DFT results

Compound	Space group	Theory	Shear modulus μ [GPa]	Young's modulus [GPa]	Poisson's ratio	Mass density [g/cm3]	Bulk modulus under hydrostatic loading [GPa]	A^U
Sc2Rh2Zn	C2/c	r²SCAN	30.4	83.7	0.38	6.92	112	1.3
ZnIr7	Fm-3m	r²SCAN	179	456	0.28	20.7	339	0.36
Ru19Pr5P12	P-62m	r²SCAN	95.7	250	0.30	9.05	212	0.27
CsReOF6	P21/c	r²SCAN	7.1	18.4	0.30	4.86	14.6	0.40
V2O3F3	P1	r2SCAN+U	48.4	98.0	0.01	3.48	26.8	1.8
cesium europium bromide	Pnma	r2SCAN+rVV10	7.7	20.5	0.33	4.46	19.4	1.4
Ti3Nb3Ge2Si	P-62m	r²SCAN	89.9	230	0.28	6.77	172	0.12
K2Ni(CO3)2·4H2O	P21/c	r2SCAN+U+rVV10	10.8	29.1	0.35	2.43	26.4	2.2
Zn2AuLa3	P4/mmm	r²SCAN	26.2	68.0	0.30	7.75	56.0	0.16
SbTeSe4	P2/m	r2SCAN+rVV10	14.6	38.3	0.31	5.79	30.6	2.2
Au4MnSc	P4/mmm	r²SCAN	40.5	110	0.36	13.9	129	1.9
K4Eu2UGe4O16	P-1	r²SCAN	33.9	86.9	0.28	4.67	65.0	0.26
Ga4Ti8C3N	P-3m1	r²SCAN	120	287	0.19	5.50	155	0.01
SnTi2O6	P-31m	r²SCAN	119	303	0.27	5.33	219	0.16
ZnSrBaAs2	Cmc21	r2SCAN+rVV10	26.7	66.9	0.25	5.15	43.8	0.70
LaMg2Cu2	C2/m	r²SCAN	23.5	61.8	0.32	4.80	55.8	1.2